First-principles data

Task: estimate the r²SCAN result for the recoil ejection of NH from the surface of AlN(10-10) terminated by one OH per surface Al atom and one H per surface N atom (T = 0 K, supercell area 0.93 nm², outward normal recoil of the whole NH species, with its N atom 2.25 Å deeper than the topmost atom and 3 N–Al bonds to the surface).
Answer: pre-kick mean N-Al bond length to the surface 1.89 Å, length of the group's internal N-H bond before the kick 1.03 Å, Σq_Bader of the group before the kick -1.60 e, QTAIM charge of the kicked N atom prior to the kick -2.07 e and avg. Bader charge (bonded Al neighbors, pre-kick) 2.41 e